DFT results

CaMgPt3O8 (space group R3m) by MACE-MPA-0 (machine-learned potential) → lowest optical phonon at the zone centre (negative if imaginary) 124.2 cm⁻¹
K2CuAs (space group Cmcm), at 4.5 GPa by DFT-PBE → lowest optical phonon at the zone centre (negative if imaginary) 83.46 cm⁻¹
PbSrSn2O6 (space group #225) by DFT-r2SCAN → lowest optical phonon at the zone centre (negative if imaginary) -169.3 cm⁻¹
ordered CdS0.75Te0.25 (space group #156) by DFT-PBEsol → lowest optical phonon at the zone centre (negative if imaginary) 22.94 cm⁻¹
layered alpha-LiAlO2, (0001) in-plane biaxial strain of -0.5% by rigid-ion Morse (force field) → lowest optical phonon at the zone centre (negative if imaginary) 302.4 cm⁻¹
BaPbRu2O6 (space group I-42m) by SevenNet-l3i5 (machine-learned potential) → lowest optical phonon at the zone centre (negative if imaginary) -54.64 cm⁻¹
LaCuOSe (space group #129), (110) in-plane biaxial strain of -0.5% by DFT-PBEsol → lowest optical phonon at the zone centre (negative if imaginary) 55.88 cm⁻¹, mean electronic relative permittivity 8.294, long-wavelength refractive index (mean over directions) 2.880
Cu2OS (space group #166) by PET-OMat-S (machine-learned potential) → lowest optical phonon at the zone centre (negative if imaginary) -155.8 cm⁻¹
ordered GeTe0.5Se0.5 (space group #26), (001) in-plane biaxial strain of +1.2% by rVV10 → lowest optical phonon at the zone centre (negative if imaginary) 17.52 cm⁻¹
V3Ir (space group Pm-3n), on the lattice of Ti3Ir by DFT-PBE → lowest optical phonon at the zone centre (negative if imaginary) 108.1 cm⁻¹
TaNb2C3 (space group #71) by PET-MAD-S 1.6 (machine-learned potential) → lowest optical phonon at the zone centre (negative if imaginary) 60.81 cm⁻¹
CO2 (space group #154), external pressure of 10 GPa by DFT-PBEsol → lowest optical phonon at the zone centre (negative if imaginary) 213.2 cm⁻¹, mean electronic relative permittivity 3.502